[RPA@r2SCAN] Na3LiO4 (space group Amm2): mixing enthalpy with respect to P42/mnm LiO and P42/mnm NaO = 26.67 meV/atom